Calculated properties

Calculations on B on Si's site next to a vacancy of N in beta-Si3N4 (P63/m) (charge 0, on the N site with 3 Si at 1.73 Å, atom: N with 1 B at 1.47 Å and 2 Si at 1.76 Å, 1.5 Å from the defect) with r²SCAN (remark: the vacancy's electrons may be shared out unevenly) yield a N Bader charge q (ground state) of -2.28 e and a shift in the QTAIM atomic charge of N from its value in the defect-free crystal of 0.03 e.